Computed values

crystal & space group & system & functional & remark & result \\
\hline
α-cristobalite SiO$_2$(101) slab with a surface concentration of 4.9 F atoms per nm² & - & ligand transfer F* + Sn(CH3)4 → CH3* + SnF(CH3)3, which hands CH3 to a top Si atom (originally bonded to 3 O and 1 F), A = 1.63 nm² per surface cell & r2SCAN+rVV10 & this method missed its lab check on barriers & forward activation barrier starting from the adsorbed reactant 1.77 eV; transition-state energy relative to the separated reactants 1.35 eV; backward barrier from the adsorbed product state 1.69 eV; effective activation energy E$_a$,eff (largest uphill climb from any state to a later one, desorption included) 1.77 eV \\
diamond cubic Si & Fd-3m & S on Si's site next to Zn on Si's site, charge +1, spin 1/2, about Cs symmetry, nucleus: Si with 4 Si at 2.35 to 2.37 Å, 2.36 Å from the atom with the most spin, mean of 2 alike & HSE06 & probably depends on the cell's size & spin density integrated over the atom's Voronoi cell 0.040 electrons; s-orbital spin population in the atom's PAW sphere 0.001 electrons; p-orbital spin population in the atom's PAW sphere 0.015 electrons; d-orbital spin population in the atom's PAW sphere 0.003 electrons \\
ZnO (P63mc) with Ce on 2.78% of the Zn sites (1.2×10²¹ cm⁻³) & - & periodic array of neutral dopants, at the undoped r2SCAN lattice, site symmetry m, no spin-orbit coupling & LAK on r2SCAN geometries & not checked against measurements; another form is close in energy, and other methods may prefer it; one dopant per cell can't show mixed charge states & free-electron-to-donor ratio n/N$_D$ 1 \\
adsorbed nitrogen atom on a molybdenum (110) surface already bearing 2.3 acetylacetonate groups per square nanometer & - & 1.75 nm² cell, acac: acetylacetonate & rev-vdW-DF2 & this method missed its lab check on clean surfaces; the layer has a lower arrangement that the search missed; the clean surface's cell may differ in width & adsorption energy relative to that on the clean surface (positive = destabilized) 0.03 eV \\
GaP (gallium phosphide) & F$\bar{4}$3m & Ni interstitial at the Ga core of the perfect 60° dislocation, Burgers vector 1/2⟨110⟩, line along ⟨110⟩, glide plane (111), core structure: glide set, with a 5/7 ring and a single period, one defect per 15.4 Å of line & dielectric-dependent r2SCAN hybrid on r2SCAN geometries & the same calculation in r2SCAN missed its lab check in Si & segregation energy to the dislocation for charge state 0, sign chosen so that positive means attraction 0.70 eV \\
alpha-Al$_2$O$_3$ & R$\bar{3}$c & C replacing Al, overall spin moment 1 μB when the defect charge is 0, 0 μB when it is -1 & r2SCAN & it has rearranged away from the named sites; such barriers missed their lab check, and real ones can be far lower & classical e⁻ capture barrier (CCD curve crossing, q$_{initial}$ = 0) 0.01 eV; electron capture barrier from Marcus theory (initial charge state 0) 0.01 eV; ΔE$_b$ for h⁺ capture (Marcus), initial charge state -1 0.23 eV \\
gas-phase reaction W(OMe)5 → WH(OMe)4 + HCHO & - & - & PBE0-D3(BJ) & not checked against measurements; the saddle lies below the separated products; the functionals disagree widely & S$_{TS}$ − S$_{reactants}$ at 298 K and 1 bar, single step -19 J/(mol K) \\
reaction 2 Ni(iPr-dad)2(g) + 3 AlH3(N(CH3)3)(g) → Ni2Al3(s) + 3 N(CH3)3(g) + 32/3 CH3CCH(g) + 19/6 H2(g) + 8 NH3(g) & - & iPr-dad: 1,4-diisopropyl-1,4-diazabutadiene & ωB97M-V with measured sublimation enthalpies and rev-vdW-DF2's formation energy of the solid & this method missed its lab check & enthalpy change of the reaction at 298 K 13.72 eV \\
amorphous indium zinc oxide with an atomic In:Zn ratio of 2:1 & - & Zn atom (bonded to 4 O at 1.93 to 2.02 Å), defect-free, melt-quenched sample 8 & r2SCAN & such values missed their lab check; a learned potential made the glass & ⁶⁷Zn quadrupole coupling C_Q (eQV_zz/h) 15.2 MHz; quadrupole asymmetry parameter η 0.35 \\
CHOH on Ru(0001) precovered with C7H11 (2,4-dimethylpentadienyl) at 1.3 per nm² & - & 1.59 nm² cell, dmpd: 2,4-dimethylpentadienyl & rev-vdW-DF2 & an adsorbed state may be short-lived & shortest C–Ru bond length between adsorbate and surface 2.06 Å; shortest O–Ru bond length between adsorbate and surface 2.23 Å; C–H bond distance in the adsorbate 1.10 Å; C–O bond distance in the adsorbate 1.48 Å; O–H bond distance in the adsorbate 0.98 Å \\
coherent, periodic (110) multilayer of perovskite-phase SrTiO$_3$ and SrSnO$_3$ & - & bilayer period of 1 + 1 cation planes, mechanically free, symmetry P21 & DD-PBE0 on r2SCAN+rVV10 geometries & not checked against measurements & theoretical E$_g$ 5.1 eV \\
amorphous HfO$_2$ with 6.7 OH/nm² & - & band of the bend of OH bonded to two Hf (mixed with the rock of CH3 bonded to Si; the lower in wavenumber of 2 such; 2 modes per cell) at the reacting site after the step O-H* + SiMe3(NMe2) → O-SiMe3* + HNMe2, A$_{cell}$ = 1.2 nm² & r2SCAN+rVV10 & not checked against measurements; one small patch, and a learned potential made the glass; the product may have lower forms & infrared intensity I$_⊥$ (per cell, field perpendicular to the surface plane) 31 km/mol \\
4H-SiC & P63mc & Mg on Si's site next to a vacancy of Si, on the hexagonal site of Si and the quasi-cubic site of Si, net spin 2 μB at charge -2 and 3 μB at charge -3 & r2SCAN & the same atoms are lower as another defect; the spin is unsure; may be a broken-symmetry spin state; the pair isn't bound at some charges; such barriers missed their lab check, and real ones can be far lower & classical e⁻ capture barrier (CCD curve crossing, q$_{initial}$ = -2) 0.41 eV; electron capture barrier from Marcus theory (initial charge state -2) 0.44 eV \\
m-ZrO$_2$ & - & Ti replacing Zr complexed with Ge replacing Zr, charge +1, spin 1/2, about C1 symmetry, nucleus: O with 3 Zr at 2.06 to 2.16 Å, 2.78 Å from the atom with the most spin & DD-PBE0 on HSE06 geometries & a lower, rearranged state exists & ¹⁷O hyperfine coupling (A$_{xx}$ + A$_{yy}$ + A$_{zz}$)/3 -4.55 MHz; ¹⁷O anisotropic hfi parameter (A∥ − a)/2 -5.05 MHz; nuclear quadrupole coupling constant of ¹⁷O -0.54 MHz; spin density integrated over the atom's Voronoi cell 0.028 electrons \\
bare Ta(110) & - & O atom (in ORu; bonded to Ru, and to 2 Ta of the surface) of reacted RuO4 (split into ORu (on Ta) and 3 × O (on Ta)), coverage 0.81 per nm² & PBEsol ΔSCF on r2SCAN+rVV10 geometries & not checked against measurements; other products may be lower & O 1s binding energy shift relative to O bonded to Ru in gas-phase RuO$_4$ (work function of the adsorbate-free surface added) -3.76 eV \\
amorphous In$_2$O$_3$ & - & O atom (bonded to 4 In at 2.10 to 2.30 Å) (the lower in coupling of 2 such), defect-free, melt-quenched sample 5 & r2SCAN & such values missed their lab check; a learned potential made the glass; the sign means little, as η is near 1 & nuclear quadrupole coupling constant C_Q of ¹⁷O -2.03 MHz; quadrupole asymmetry parameter η 0.93 \\